1. LaAgSbF (No. 129): DFT-r2SCAN mean Bader charge (La) 1.87 e, mean Bader charge (Ag) -0.08 e, mean Bader charge (Sb) -0.93 e, mean Bader charge (F) -0.86 e
2. NiMn₂Se₄ (No. 12): DFT-r2SCAN log moment slope with log volume 0.57, hydrostatic bulk modulus 65.4 GPa